{"formula": "CuInSe2", "sg": "P-4m2", "case": "+3% uniaxial strain along [001], other dimensions held", "xc": "PET-OMat-S (machine-learned potential)", "energy relative to the unstrained structure [meV/atom]": 4.795, "σ (uniaxial, tension positive) [GPa]": 1.988}